First-principles data

Q: What does DFT-HSE06 give for BaN8OSi6 (No. 44) (-2.4% (001) biaxial strain)?
A: The computed smallest direct gap is 5.836 eV.

Task: estimate the GW (G0W0@PBE) result for Ba2FN (No. 166).
Answer: computed smallest direct gap 1.879 eV

Task: estimate the BEEF-vdW result for CdK2SiTe4 (No. 121).
Answer: computed smallest direct gap 1.153 eV

Q: What does DFT-PBEsol give for HgTe5Zn4 (No. 119)?
A: The computed smallest direct gap is 0.678 eV.